ZrCu2Ga in Fm-3m, substitutional silicon on the gallium site, on 1 of 8 sublattice sites
functional: r2SCAN+D3(BJ)-ATM
density of states within about 0.4 eV of the Fermi energy: 0.288 states/eV per atom

TiS3 in Cmcm, sheet, 2 layers
functional: revTPSS
remark: doubtful: the gap is so narrow that the bands may be inverted
average electron effective mass: 0.56 m0

(010)-oriented Ag3Zn3Ga2 surface in C2/m, slab thickness = 6.8 Å
functional: LDA
density of states within about 0.2 eV of the Fermi energy: 0.260 states/eV per atom

BaSrMn2F12 in R-3m
functional: GGA-PBEsol
average electron effective mass: 4.60 m0

Sn6Se5 in C2/m
functional: GGA-PBEsol
density of states within about 0.4 eV of the Fermi energy: 0.347 states/eV per atom

Ba2SrCaS4 in P2/m
functional: AM05
computed E_gap: 2.1 eV

(001)-oriented Au5Cu2 surface in C2/c, slab thickness = 7.3 Å
functional: r2SCAN+SOC
remark: doubtful: it includes the strain energy of another functional's geometry
γ_surf: 1.1 J m-2

Ga2Al3 in R-3m, Pb substituting for Al (next to 6 Al and 6 Ga), 1 in 21
functional: r²SCAN
density of states within about 0.4 eV of the Fermi energy: 0.353 states/eV per atom

In5NP4 in Cm, neutral phosphorus vacancy (site 3 of 4), 30 atoms per supercell, pure elements as reference
functional: GGA-PBEsol
formation energy: 2.1 eV

PdNiGe in P4/nmm, substitutional platinum on the nickel site, on 1 of 8 sublattice sites
functional: r²SCAN
density of states within about 0.4 eV of the Fermi energy: 0.215 states/eV per atom

K3TaNb2O9 in Pm, substitutional nitrogen on the oxygen site (site 3 of 9), on 1 of 18 sublattice sites
functional: RS-DDH
computed largest gap near EF: 1.737 eV
computed energy gap between occupied and unoccupied states: 1.737 eV
total magnetic moment per cell: 1 Bohr magnetons
maximum atom-resolved spin moment: 0.696 Bohr magnetons

MgLaPd2Zn in I-4m2
functional: GGA-PBEsol
density of states within about 0.4 eV of the Fermi energy: 0.494 states/eV per atom

Fe2CoPt3 in P2/m
functional: r2SCAN+rVV10
remark: doubtful: it includes the strain energy of another functional's geometry
formation energy from the elements: -0.3 eV/atom

(001)-oriented Ga4SiO8 surface in C2/m, slab thickness = 15.1 Å
functional: MACE-MPA-0 (machine-learned potential)
γ_surf: 1.2 J m-2

(11-20)-oriented ZnGa4As4S surface in R3m, slab thickness = 4.0 Å
functional: r2SCAN+D3(BJ)-ATM
IP: 5.5 eV

ordered Ta0.5Nb0.5C in R-3m, substitutional nitrogen on the carbon site (next to 6 Ta), N doping level: 6.25%
functional: GGA-PBEsol
density of states within about 0.4 eV of the Fermi energy: 0.330 states/eV per atom